Computed values

Y2AuZn3Ga4 (space group C222), substitutional Ge on the Ga site (site 1 of 3), on 1 of 12 sublattice sites; PET-OMAD-S (machine-learned potential); substitution energy 0.3 eV
LiO (space group P42/mnm), substitutional Na on the Li site, on 1 of 16 sublattice sites; HSE; substitution energy 1.1 eV
SrPt2Cd4 (space group P42/mnm), Ni substituting for Pt, 1 in 8; r2SCAN+rVV10 (remark: doubtful: it includes the strain energy of another functional's geometry); substitution energy 1.5 eV
Mg12RhIn3 (space group P4/mmm), substitutional Tl on the In site (site 2 of 2), on 1 of 6 sublattice sites; LAK (remark: doubtful: it includes the strain energy of another functional's geometry); substitution energy 0.6 eV
Y2Pd3RhGe4 (space group C222), substitutional Ni on the Pd site (4-fold site), on 1 of 9 sublattice sites; GGA-PBEsol (remark: doubtful: it relaxed to a cell whose proportions differ from the given one's by over 8%); substitution energy 0.4 eV
rock-salt ScS, substitutional Hf on the Sc site, on 1 of 16 sublattice sites; optPBE-vdW; substitution energy 1.6 eV
trirutile ZnTa2O6, substitutional Na on the Ta site, on 1 of 8 sublattice sites; LDA (remark: doubtful: it includes the strain energy of another functional's geometry); substitution energy 13.6 eV
Rb2AgCoCl6 (space group Fm-3m), substitutional S on the Cl site, on 1 of 24 sublattice sites; r2SCAN+rVV10 (remark: doubtful: the run may have ended in a false, metastable or unconverged electronic or spin state); substitution energy 2.1 eV
ordered Ga0.75Al0.25As (space group P-4m2), substitutional Se on the As site (next to 2 Al and 2 Ga), on 1 of 16 sublattice sites; LDA (remark: doubtful: it includes the strain energy of another functional's geometry); substitution energy 0.3 eV
Ti3AgCu4 (space group Pmm2), In substituting for Ag, 1 in 4; HSE (remark: doubtful: it includes the strain energy of another functional's geometry); substitution energy -0.4 eV
tetragonal Zn3P2, substitutional Ru on the Zn site (site 3 of 3), on 1 of 24 sublattice sites; GGA-PBEsol; substitution energy 1.1 eV
A15 Mo3Sn, substitutional Pt on the Mo site, on 1 of 24 sublattice sites; r2SCAN+D3(BJ)-ATM+SOC; substitution energy 0.7 eV
Sc4InSe6 (space group P21/m), substitutional Pb on the In site, on 1 of 4 sublattice sites; GGA-PBEsol; substitution energy -0.2 eV
α-Ta2C (space group P-3m1), substitutional Pb on the Ta site, on 1 of 18 sublattice sites; r²SCAN; substitution energy 5.1 eV
NbSiSb (space group P4/nmm), substitutional Ga on the Sb site, on 1 of 8 sublattice sites; GGA-PBEsol; substitution energy 0.2 eV
Pt3In2 (space group P63/mmc), substitutional Pb on the In site (site 2 of 3), on 1 of 16 sublattice sites; r²SCAN; substitution energy 1.1 eV
AlB2-type TiB2, substitutional In on the Ti site, on 1 of 8 sublattice sites; GGA-PBEsol; substitution energy 6.9 eV
Mg3Zn4S2Se5 (space group R3m), substitutional As on the S site (next to 4 Zn), on 1 of 6 sublattice sites; r²SCAN; substitution energy 2.4 eV
orthorhombic Cu3AsS4, substitutional Br on the S site (site 2 of 3), on 1 of 16 sublattice sites; PBEsol+D3 (remark: doubtful: it includes the strain energy of another functional's geometry); substitution energy 0.1 eV
ordered Hf0.75Zr0.25Se1.25Te0.75 (space group P1), substitutional Ti on the Hf site (next to 4 Se and 2 Te), on 1 of 6 sublattice sites; SevenNet-l3i5+D3(BJ) (machine-learned potential); substitution energy 0.7 eV
Cu2HgSiSe2Te2 (space group C2), substitutional I on the Se site, on 1 of 8 sublattice sites; r²SCAN (remark: doubtful); substitution energy 1.1 eV
ordered Sn0.4Ge0.6S0.4Se0.6 (space group Cm), substitutional Li on the Ge site (site 1 of 3), on 1 of 9 sublattice sites; GGA-PBEsol; substitution energy -1.6 eV
ordered In0.5Al0.5Sb (space group R3m), substitutional Si on the Al site (site 2 of 2), on 1 of 8 sublattice sites; rVV10 (remark: doubtful: it includes the strain energy of another functional's geometry); substitution energy 1.3 eV
Nb2MoZn (space group P4/mmm), Ti substituting for Nb, 1 in 16; r²SCAN; substitution energy -0.4 eV